Calculated properties

Task: estimate the r²SCAN+rVV10 result for Cs2RbGaBi2 [Ibam].
Answer: hole effective mass along [001] 0.79 m_0, hole effective mass along a 0.95 m_0 and hole effective mass along b 1.7 m_0

Q: What does r²SCAN give for BaTcO4Cl [C2/m]?
A: The hole effective mass along [001] is 1.1 m_0.